tetragonal Sc3VRu4 in P4/mmm, (1 1 0) face, 10.9 Å film / r2SCAN+SOC (remark: doubtful: it includes the strain energy of another functional's geometry) / surface energy per unit area 2.13 J m-2